Li₅Nb₆O₁₈ in P1, neutral missing O atom by r2SCAN -> net magnetic moment of the vacancy supercell relative to the pristine supercell -2 Bohr magnetons
La2W3O12 in Pbcn, neutral O vacancy by r2SCAN -> net magnetic moment of the vacancy supercell relative to the pristine supercell 0.00 Bohr magnetons
Li₂CoTi₄O₄(AsO₄)₄ in P1, neutral missing O atom by r2SCAN+U -> net magnetic moment of the vacancy supercell relative to the pristine supercell 0.00 Bohr magnetons
ZrFeCo in Imma, neutral missing Zr atom by r2SCAN -> net magnetic moment of the vacancy supercell relative to the pristine supercell 2.2 Bohr magnetons
Ti₂N (dititanium nitride) in P4/mmm, neutral missing N atom by r2SCAN -> net magnetic moment of the vacancy supercell relative to the pristine supercell 0.00 Bohr magnetons
Ba3ZnNb2O9 in Cmmm, neutral O vacancy by r2SCAN -> net magnetic moment of the vacancy supercell relative to the pristine supercell 0.00 Bohr magnetons
La₃YO₆ in R3̄, neutral missing La atom by r2SCAN -> net magnetic moment of the vacancy supercell relative to the pristine supercell 1 Bohr magnetons
Mn2FeReO6 in P21/c, neutral O vacancy by r2SCAN -> net magnetic moment of the vacancy supercell relative to the pristine supercell -2 Bohr magnetons
CuHf₆N₄ in P3̄m1, neutral missing N atom by r2SCAN -> net magnetic moment of the vacancy supercell relative to the pristine supercell 0.00 Bohr magnetons
AlGeTe in R3̄m, neutral missing Te atom by r2SCAN+D4 -> net magnetic moment of the vacancy supercell relative to the pristine supercell 0.00 Bohr magnetons
Rh₇Pt₃ in C2/m, neutral missing Pt atom by r2SCAN -> net magnetic moment of the vacancy supercell relative to the pristine supercell 0.00 Bohr magnetons
Rb₂Ge₂S₅ in C2/c, neutral missing S atom by r2SCAN+rVV10 -> net magnetic moment of the vacancy supercell relative to the pristine supercell 0.00 Bohr magnetons
CaGe2O5 in P-1, neutral Ca vacancy by r2SCAN -> net magnetic moment of the vacancy supercell relative to the pristine supercell 2 Bohr magnetons
AgInSeS in I2₁2₁2₁, neutral missing Ag atom by r2SCAN+rVV10 -> net magnetic moment of the vacancy supercell relative to the pristine supercell 0.00 Bohr magnetons
Ti₅Al₂CN₂ in R3̄m, neutral missing N atom by r2SCAN -> net magnetic moment of the vacancy supercell relative to the pristine supercell 0.00 Bohr magnetons
ordered AgGaTe₁.₅S₀.₅ in C2, neutral missing S atom by r2SCAN+rVV10 -> net magnetic moment of the vacancy supercell relative to the pristine supercell 0.00 Bohr magnetons